According to DFT (r2SCAN), Ta4Ru2N (Fd-3m) has a L* (CIELAB colour) of 78, an a* (CIELAB colour) of 2, a colour coordinate b* of 5 and a chroma C* of 5.

At the DFT (r2SCAN) level, LaSn6Y (P4/mmm) shows a L* (CIELAB colour) of 88, an a* (CIELAB colour) of -1, a colour coordinate b* of 2 and a chroma C* of 2.

At the DFT (r2SCAN) level, Hf3RhZn2 (P4/mmm) shows a L* (CIELAB colour) of 81, an a* (CIELAB colour) of 0.00, a colour coordinate b* of 7 and a chroma C* of 7.

At the DFT (r2SCAN) level, Co3In2Zn (P4/mmm) shows a L* (CIELAB colour) of 76, an a* (CIELAB colour) of -1, a colour coordinate b* of 4 and a chroma C* of 4.

At the DFT (r2SCAN) level, Y3Ru2Rh (Cmmm) shows a L* (CIELAB colour) of 72, an a* (CIELAB colour) of 2, a colour coordinate b* of 9 and a chroma C* of 9.

At the DFT (r2SCAN) level, Ag4Al2Mg3 (C2/m) shows a L* (CIELAB colour) of 86, an a* (CIELAB colour) of 0.00, a colour coordinate b* of -4 and a chroma C* of 4.

At the DFT (r2SCAN) level, Al4Ga3Sr (P4/mmm) shows a L* (CIELAB colour) of 83, an a* (CIELAB colour) of 6, a colour coordinate b* of -6 and a chroma C* of 8.

At the DFT (r2SCAN) level, Mo2NbV5 (I4/mmm) shows a L* (CIELAB colour) of 81, an a* (CIELAB colour) of -1, a colour coordinate b* of 4 and a chroma C* of 4.

According to DFT (r2SCAN), Ca2Ge4IrPt (Amm2) has a L* (CIELAB colour) of 72, an a* (CIELAB colour) of 0.00, a colour coordinate b* of 2 and a chroma C* of 2.

At the r2SCAN+rVV10 level, Ag2SiTe3 (Imm2) shows a L* (CIELAB colour) of 63, an a* (CIELAB colour) of -2, a colour coordinate b* of 0.00 and a chroma C* of 2.

At the DFT (r2SCAN) level, As2BaOZr2 (P4/mmm) shows a L* (CIELAB colour) of 61, an a* (CIELAB colour) of 1, a colour coordinate b* of -8 and a chroma C* of 8.

At the DFT (r2SCAN) level, Sc3Ni4Ge4 (Immm) shows a L* (CIELAB colour) of 76, an a* (CIELAB colour) of -1, a colour coordinate b* of 1 and a chroma C* of 2.

At the DFT (r2SCAN) level, AuP2Pd8 (C2/m) shows a L* (CIELAB colour) of 79, an a* (CIELAB colour) of 0.00, a colour coordinate b* of 3 and a chroma C* of 3.

According to DFT (r2SCAN), AgS6Ti3 (P-31c) has a L* (CIELAB colour) of 64, an a* (CIELAB colour) of -5, a colour coordinate b* of 9 and a chroma C* of 11.

According to DFT (r2SCAN), AlMn3 (Pmmm) has a L* (CIELAB colour) of 79, an a* (CIELAB colour) of 1, a colour coordinate b* of 2 and a chroma C* of 2.

According to DFT (r2SCAN), Ba2PtIn7 (P-4m2) has a L* (CIELAB colour) of 81, an a* (CIELAB colour) of 1, a colour coordinate b* of 1 and a chroma C* of 1.